Crystal & Theory & Cu-Si distance (new bond in the first product) [Å] & Cu-Si Mayer bond order (new bond in the first product) & Hirshfeld charge on the Cu in the first product [e] & H-Cl distance (new bond in the second product) [Å] & H-Cl Mayer bond order (new bond in the second product) \\
\hline
the gas-phase silylation CuCl + SiHCl3 → Cu(SiCl3) + HCl & ωB97X-D3(BJ) & 2.23 & 1.04 & 0.30 & 1.28 & 0.99 \\